DFT results

Within PBEsol + spin-orbit coupling, 1T-silicon ditelluride (P-3m1) is found to have a plasma energy of 3.8 eV, a root mean square Fermi speed of 0.57 ×10⁶ m/s, a states of both spins at Fermi level of 0.45 per eV per atom, an electron phonon coupling lambda of 0.78, a transport electron phonon coupling of 0.79 and a phonon energy below which half of the transport coupling lies of 10 meV.